DFT results

According to r2SCAN+rVV10, Cu_4 on α-cristobalite SiO2(101) with 4.9 F/nm² (without surface reaction) (remark: this method missed its lab check) has an energy of the heaped or upright form less the flat-lying form of -0.08 eV.

At the rev-vdW-DF2 level, a 2-atom W cluster on bare Si(100), with buckled dimers (p(2×2)) (unreacted with the surface) (remark: the same calculation in r2SCAN+rVV10 missed its lab check; may include a change of the surface itself; an atom lies within the surface; rests on an intact structure that is metastable against reacting with the surface) shows an energy of the heaped or upright form less the flat-lying form of 1.33 eV.